Simulation summary

* gas-phase dissociative electron attachment e⁻ + NHEt → C2H5 + NH⁻, parent molecule: ethylaminyl radical: ωB97M-V//ωB97X-D3(BJ) (remark: not checked against measurements) E$_{th}$ (thermochemical, 0 K) 3.06 eV
* beta-Si$_3$N$_4$ (0001) with 6.0 OH and 6.0 NH groups per nm², reaction Ru(PhEt)(Et-chd) → RuC8H12(H)* + C8H10* (addition of the surface's N-H to its Et-chd ligand and its Ru, with what it took from the surface in brackets, in which further bonds part too; Ru(PhEt)(Et-chd) = (1-ethyl-1,4-cyclohexadiene)(ethylbenzene)ruthenium), 1.50 nm² cell: rev-vdW-DF2//r2SCAN+rVV10 (remark: not checked against measurements; other bonds change too; the path runs on past a lower product; the slab has a lower form) reaction energy from the separated reactants to the adsorbed products 1.28 eV
* pristine Co(0001), full inhibitor layer of acetic acid (bound by AcOH → C2H3O2* + ½ H2), 1.47 nm² cell, 6.8 molecules per nm²: rev-vdW-DF2//r2SCAN+rVV10 (remark: r2SCAN+rVV10 missed its lab check on layers' densities and losses) mean reaction energy, ΔE$_{rxn}$, per molecule -0.89 eV, reaction energy for refilling the vacancy left by the most weakly bound molecule -0.66 eV
* CH$_3$C(CH$_3$)O/γ-TiAl(110) (Al-terminated): optB88-vdW//rev-vdW-DF2 (remark: the same calculation in rev-vdW-DF2 missed its lab check on binding energies) free energy of adsorption with harmonic vibrational contributions at 200 °C and 10 Pa -0.27 eV, free energy of adsorption with harmonic vibrational contributions at 300 °C and 10 Pa 0.02 eV, free energy of adsorption with harmonic vibrational contributions at 400 °C and 10 Pa 0.31 eV
* aqueous cleavage of the Si-O bond of SiF3-OSi(CH3)3 (a cluster model of a silylated oxide or low-k film) by HF, 3 further explicit waters, etchant at 1 mol/L, associative path: B3LYP-D4/C-PCM (remark: this method missed its lab check) free energy difference at 25 °C between the two points that fix the ωB97M-V barrier (upper minus lower) 36.9 kJ/mol
* V_O + 2 H near the a-Al$_2$O$_3$/a-SiO$_2$ interface, 0.6 Å into the amorphous Al2O3 from interface 1: HSE (remark: one site in one model) total spin moment in charge state +2 0.00 Bohr magnetons
* Al(N(CH3)2)2Cp adsorbed on Al-terminated RuAl(100): detailed balance with unit sticking on rev-vdW-DF2 (remark: this method missed its lab check on binding energies) log10 of the desorption rate constant in s⁻¹ at 200 °C -11.6, log10 of the desorption rate constant in s⁻¹ at 300 °C -5.7, log10 of the desorption rate constant in s⁻¹ at 400 °C -1.7
* diamond (carbon), Ga at a substitutional site, charge -1, no free-carrier scattering, 1e20 defects/cm³, 300 K, relaxation-time approximation: HSE06 (partly with r2SCAN force constants) + T-matrix and Boltzmann transport (remark: the same calculation in r2SCAN missed its lab check on dopants that give free carriers) vibrational frequency below which modes carry 50% of the phonon heat flux 5.5 THz, phonon MFP at 50% thermal conductivity accumulation 730 nm
* amorphous oxide with a metal composition of In:Ga:Zn = 5:1:6, In atom (with a share of the trapped electrons; neighbours O at 2.03, 2.04, 2.21 and 2.26 Å; nearest metal Zn at 3.10 Å; 2.18 Å from the defect) at an O vacancy (charge 0; the missing O was bonded to 4 In; nearest metals In at 1.5 Å, In at 2.1 Å, In at 2.2 Å, In at 2.6 Å and Zn at 3.7 Å): HSE06 ΔSCF on r2SCAN geometries (remark: not checked against measurements; a learned potential made the glass) In 3d binding energy relative to the average for indium in the defect-free film 0.17 eV
* reactant complex of the gas-phase abstraction Pt(MeCp)(CH3)3 + CH3 → Pt(cyclo[C(CH2)CHCHCHCH])(CH3)3 + CH4, doublet: ωB97M-V//ωB97X-D3(BJ) (remark: not checked against measurements) H − H(separated reactants) at 298 K -3.9 kJ/mol
* a free-standing (111) film of 8 cation layers cut from rhombohedral (R3) HfO2, indexed on a 5.1 × 5.1 × 5.1 Å cell, bare, faces named by its polarization as cut: r2SCAN+rVV10 (remark: not checked against measurements; the film left that phase as it relaxed, and what it became depends on the search) average cation Bader charge in cation layer 1 (counted from the positive polar surface) 2.63 e, average cation Bader charge in cation layer 2 (counted from the positive polar surface) 2.66 e, average cation Bader charge in cation layer 3 (counted from the positive polar surface) 2.66 e, average cation Bader charge in cation layer 4 (counted from the positive polar surface) 2.66 e, average cation Bader charge in cation layer 5 (counted from the positive polar surface) 2.66 e, average cation Bader charge in cation layer 6 (counted from the positive polar surface) 2.66 e
* pristine Cu(111), reaction SiMe3Cl → SiMe3* + Cl* (SiMe3Cl = chlorotrimethylsilane), 0.88 nm² cell: RPBE//r2SCAN+rVV10 (remark: not checked against measurements) reaction energy from the separated reactants to the adsorbed products 0.76 eV
* bixbyite In2O3 in Ia-3, Ni on In's site, charge 0, spin 1/2, on the In site with 6 O at a mean 2.18 Å, about Ci symmetry, nucleus: O with 1 Ni at 1.96 Å and 3 In at 2.19 to 2.25 Å, 1.96 Å from the atom with the most spin, mean of 2 alike: r2SCAN on HSE06 geometries (remark: in a test radical the isotropic part was over 25% off the all-electron value) isotropic ¹⁷O HFCC -9.39 MHz, ¹⁷O axial hyperfine parameter b with A∥ = a + 2b 3.43 MHz
* Cu in place of one Ni atom 3.3 Å below the Ni/Si-terminated NiSi(010) surface, axes b < a < c: rev-vdW-DF2 vertical offset of Cu above the highest atoms of the clean substrate -3.30 Å, Cu displacement from the ideal lattice site 0.05 Å, distance between Cu and the closest Si atom 2.33 Å, distance between Cu and the closest Ni atom 2.64 Å, Bader charge on Cu -0.25 e, maximum host-atom displacement 0.09 Å
* amorphous InGaZnO4, O atom (bonded to 3 In and 1 Ga; 3.65 Å from the defect) at an O vacancy (charge 0; the missing O was bonded to 1 In and 3 Zn; nearest metals In at 1.6 Å, Zn at 1.8 Å, Zn at 2.2 Å, Zn at 2.6 Å and In at 3.2 Å): HSE06 on r2SCAN geometries (remark: such values missed their lab check; a learned potential made the glass; the sign means little, as η is near 1) ¹⁷O quadrupole coupling C_Q (eQV_zz/h) -1.83 MHz
* hydroxylated α-Al$_2$O$_3$(0001) surface with 5.1 terminal and 5.1 bridging OH groups per nm², band of the O-H stretch of OH bonded to Al (7 modes per cell), 1.4 nm² cell: rev-vdW-DF2 (remark: such values missed their lab check in r2SCAN+rVV10) intensity-weighted band centre (harmonic) 3752 1/cm
* Cl transfer from adsorbed Al(N(CH$_3$)$_2$)3Cl to the Al-terminated θ-CuAl$_2$(001) surface (leaving adsorbed Al(N(CH$_3$)$_2$)3): RPBE//rev-vdW-DF2 E$_a$ from the adsorbed reactant 0.64 eV
* a-GaZnO (Ga:Zn = 5:1), Ga atom (with a share of the trapped electrons; neighbours O at 1.92, 1.92 and 1.93 Å; H at 2.15 Å; nearest metal Ga at 2.44 Å; 1.54 Å from the defect) at an O vacancy holding one H (charge -1; as H on metal; the missing O was bonded to 3 Ga; nearest metals Ga at 1.5 Å, Ga at 1.7 Å, Ga at 1.9 Å, Ga at 3.3 Å and Ga at 3.5 Å): HSE06 on r2SCAN geometries (remark: such values missed their lab check; a learned potential made the glass; metals trap two of the electrons, and in HSE06 such forms are almost never as stable as charge +1) C_Q(⁷¹Ga) -31.7 MHz, EFG tensor asymmetry 0.09
* aqueous-phase silicon–nitrogen bond hydrolysis assisted by H$_3$PO$_4$ in silicon nitride modeled as the Si(NH$_2$)F$_2$-NH$_2$ cluster, 3 further explicit waters, etchant at 1 mol/L, associative path: LC-ωPBE-D3(BJ)/SMD//B3LYP-D4 (remark: this method missed its lab check; ωB97M-V's Si-N barriers are far below those from measured etch rates) overall free-energy barrier ΔG‡ (25 °C, largest climb from the reactants or any earlier minimum) 71.5 kJ/mol, log10 k (Eyring, per bond, k in s⁻¹, 25 °C, 1 M etchant) 0.3
* fluorine adatom on the (110) face of IrAl with both aluminum and iridium in the terminating layer: detailed balance with unit sticking on optB88-vdW//rev-vdW-DF2 (remark: the same calculation in rev-vdW-DF2 missed its lab check on binding energies) log10 of the desorption rate constant in s⁻¹ at 200 °C -34.2, log10 of the desorption rate constant in s⁻¹ at 300 °C -25.8, log10 of the desorption rate constant in s⁻¹ at 400 °C -19.9
* gas-phase reaction ZnCl2(C2H4) → ZnCl2 + C2H4: a collision-limit estimate on r2SCAN-D4//PBE0-D3(BJ) (remark: not checked against measurements; a ligand is only loosely held; at the collision or kT/h limit) upper-limit estimate of log10(k$_∞$ / s⁻¹) at T = 400 °C 13.1
* AlN(0001) with a mixed 3:1 NH$_2$:NH$_3$ termination, one group on every top Al atom, reaction N-H* + Hf(OtBu)4 → N-Hf(OtBu)3* + tBuOH (Hf(OtBu)4 = tetrakis(tert-butoxo)hafnium), 1.00 nm² cell, gas at 10 Pa: transition-state theory on HSE06-D3(BJ)//r2SCAN+rVV10 (remark: r2SCAN+rVV10 missed its lab check on sticking probabilities; crowded by its periodic images; the polar slab has an unscreened field) log₁₀ of the net reaction rate per surface site (s⁻¹) at 150 °C, side reactions ignored -7.9, log₁₀ of the net reaction rate per surface site (s⁻¹) at 250 °C, side reactions ignored -7.8, log₁₀ of the net reaction rate per surface site (s⁻¹) at 350 °C, side reactions ignored -7.8, log₁₀ of the net reaction rate per surface site (s⁻¹) at 450 °C, side reactions ignored -7.7
* O-site Cl dopant in amorphous InGaZnO (In/Ga/Zn = 10/1/1), at an O site originally bonded to In at 2.08 Å, Zn at 2.09 Å, In at 2.11 Å, In at 2.52 Å, Fermi level at the conduction band minimum, against ½Cl2 and ½O2: HSE06 (relaxed in HSE06) (remark: a learned potential made the glass; not checked against measurements; one site in one model; may include the glass's own relaxation) defect formation energy E^f[X^q] for q = +1 0.85 eV
* rutile-structured TiO$_2$, (110) film strained 50% of the way to the lattice of IrO2, space group Cmm2, the ideal rutile cell's axes a ≤ b, single domain at 0 K and fixed strain: r2SCAN+rVV10 with PBEsol's Born charges and ε∞ (remark: this method missed its lab check; the cell is polar, so this may be a frozen ferroelectric's response; undoped rutile TiO2 comes out much too soft) static relative permittivity ε$_r$ (lowest principal value) 166, intermediate principal static dielectric constant 168, maximum principal static relative permittivity 197